First-principles data

HgCd₂SeS₂ (space group Cmc2₁)
functional: r2SCAN+rVV10
Psp: 51.8 μC/cm²
upper-bound estimate of the polarization reversal barrier Eb: 90.9 meV/atom
potential-well depth of the polar phase (upper limit): 90.9 meV/atom
ideal polarisation reversal field (upper limit): 22.6 MV/cm
energy difference ΔE (non-polar reference minus polar structure): 90.9 meV/atom

double perovskite Ba₂TmRuO₆
functional: r2SCAN
vib. free energy (50 K): 54 meV/atom
vib. free energy (100 K): 52 meV/atom
vib. free energy (200 K): 39 meV/atom
vib. free energy (298 K): 18 meV/atom
vib. free energy (600 K): -85 meV/atom
vib. free energy (1000 K): -279 meV/atom

LiMnO(PO4) (space group P-1)
functional: r2SCAN+U and HSE06
ε∞: 4.58
ε_ionic: 11.6
index of refraction (n): 2.14
birefringence: 0.440
electronic zero-frequency reflectivity R(0): 0.132
electronic polarisability: 10.3 Å³ per formula unit

CaLaAsSe (space group R3m)
functional: r2SCAN+rVV10 and r2SCAN
remark: signs depend on the cell's orientation
piezoelectric strain coefficient d15: -1.9 pC/N
piezoelectric strain coefficient d22: 0.8 pC/N
piezoelectric strain coefficient d31: 0.3 pC/N
piezoelectric strain coefficient d33: -0.1 pC/N

YAgSn₂Se₄ (space group P2/m), valence-band holes
functional: r2SCAN+SOC
remark: The undoped crystal's own electrons and holes change the coefficient by 10 μV/K or more up to 10¹⁸ per cm³ at 600 K and up to 10¹⁹ at 900 K, and the second set's often at heavier doping and lower temperature too. Those values hang on the gap, and on giving electrons and holes the same relaxation time. r2SCAN usually makes a gap too narrow. HSE06 gives these bands a gap of 0.90 eV
maximum PF/τ at 300 K: 20 ×10¹⁰ W/(m K² s)
maximum PF/τ at 600 K: 49 ×10¹⁰ W/(m K² s)
maximum PF/τ at 900 K: 74 ×10¹⁰ W/(m K² s)

Mg₂MnTa₂O₈ (space group C2/c)
functional: r2SCAN+U
V/N: 11.4 A^3/atom

Sr2ZnGe2OS6 (space group P-421m), electrons
functional: r2SCAN+SOC
maximum PF/τ at 300 K: 3.9 ×10¹⁰ W/(m K² s)
maximum PF/τ at 600 K: 11 ×10¹⁰ W/(m K² s)
maximum PF/τ at 900 K: 20 ×10¹⁰ W/(m K² s)

Ba₅Ti₂N₆ (space group P1̄)
functional: r2SCAN
per-axis rms displacement of Ba atoms from equilibrium at 0 K: 0.039 Å
per-axis rms displacement of Ti atoms from equilibrium at 0 K: 0.039 Å
per-axis rms displacement of N atoms from equilibrium at 0 K: 0.067 Å

Cu3Ni(OH)6Cl2 (space group R-3m)
functional: r2SCAN+U
centroid of the Cu-projected phonon DOS: 195 1/cm
centroid of the Ni-projected phonon DOS: 221 1/cm
centroid of the O-projected phonon DOS: 465 1/cm
centroid of the H-projected phonon DOS: 1663 1/cm
centroid of the Cl-projected phonon DOS: 150 1/cm

Ba₂Bi₂O₅ (space group P4/mmm), electrons in the conduction band
functional: HSE06+SOC
Seebeck coefficient (1e+18 cm⁻³ doping, 900 K): -39 μV K⁻¹
Seebeck coefficient (1e+19 cm⁻³ doping, 900 K): -42 μV K⁻¹
Seebeck coefficient (1e+20 cm⁻³ doping, 900 K): -70 μV K⁻¹
Seebeck coefficient (1e+21 cm⁻³ doping, 900 K): -57 μV K⁻¹

Ba₂FeGe₂O₇ (space group P4̄2₁m)
functional: r2SCAN+U and HSE06
remark: signs depend on the cell's orientation
piezoelectric constant e14: 0.13 C m⁻²
piezoelectric constant e36: -0.07 C m⁻²

Ti3Se4 (space group P63/m)
functional: r2SCAN
percent a-axis strain at 1% volumetric strain: 0.37
Δc/c (%) per 1% ΔV/V: 0.25

BeSnAsP (space group Cc)
functional: r2SCAN
remark: signs depend on the cell's orientation
r23^ion: 0.10 pm/V
r13^ion: -0.02 pm/V
r42^ion: -0.50 pm/V
r51^ion: 0.52 pm/V
r53^ion: 0.22 pm/V
r11^ion: 0.35 pm/V

Zr₃Ni₄Bi₄ (space group I4̄2m)
functional: r2SCAN
ε∞: 20.4
ε_ionic: 4.18
index of refraction (n): 4.51
birefringence: 0.063
electronic zero-frequency reflectivity R(0): 0.406
electronic polarisability: 48.7 Å³ per formula unit

chalcopyrite LiGaTe2 (space group I-42d)
functional: r2SCAN+rVV10 and r2SCAN
C11: 44.5 GPa
C12: 20.5 GPa
C13: 27.8 GPa
C33: 44.3 GPa
C44: 21.8 GPa
C66: 15.2 GPa

Fe3B7O14 (space group Cc), at 600 K
functional: r2SCAN+U
median mean free path (MFP) of heat-conducting phonons: 43 nm
κ-weighted median phonon speed: 4.6 km/s
median τph (heat carriers): 8.0 ps

SrCaGa2Si2 (space group P63/mmc)
functional: r2SCAN
a-axis resistivity at 300 K: 100 uOhm cm
electrical resistivity along the c axis at 300 K: 140 uOhm cm

NaEuCu₂F₈ (space group I422)
functional: r2SCAN
distance to the convex hull: 0.0 meV/atom
cohesive energy Ec: 4.27 eV atom⁻¹
crystal density: 5.00 g/cm³

spinel Ni₂GeO₄
functional: PBEsol+U
highest LO frequency of the IR-active modes: 741 1/cm

MgNiGeO4 (space group Imma)
functional: r2SCAN+U
centroid of the Mg-projected phonon DOS: 353 1/cm
centroid of the Ni-projected phonon DOS: 237 1/cm
centroid of the Ge-projected phonon DOS: 298 1/cm
centroid of the O-projected phonon DOS: 488 1/cm

half-Heusler TiFeSb
functional: r2SCAN
mean CLTE (100 K): 6.0 ×10⁻⁶ K⁻¹
mean CLTE (200 K): 9.2 ×10⁻⁶ K⁻¹
mean CLTE (300 K): 10.0 ×10⁻⁶ K⁻¹
mean CLTE (400 K): 10.4 ×10⁻⁶ K⁻¹
mean CLTE (500 K): 10.5 ×10⁻⁶ K⁻¹
mean CLTE (700 K): 10.7 ×10⁻⁶ K⁻¹

Ba4Ti3O10 (space group I4/mmm), holes
functional: r2SCAN+SOC
maximum PF/τ at 300 K: 18 ×10¹⁰ W/(m K² s)
maximum PF/τ at 600 K: 34 ×10¹⁰ W/(m K² s)
maximum PF/τ at 900 K: 43 ×10¹⁰ W/(m K² s)

SrGa₂Te₄ (space group I422), valence-band holes
functional: HSE06+SOC
Seebeck coefficient (1e+18 cm⁻³ doping, 600 K): 527 μV K⁻¹
Seebeck coefficient (1e+19 cm⁻³ doping, 600 K): 333 μV K⁻¹
Seebeck coefficient (1e+20 cm⁻³ doping, 600 K): 164 μV K⁻¹
Seebeck coefficient (1e+21 cm⁻³ doping, 600 K): 78 μV K⁻¹

Pd₅AgP (space group P4/mmm)
functional: r2SCAN
median phonon energy weighted by contribution to the resistivity at 77 K: 12 meV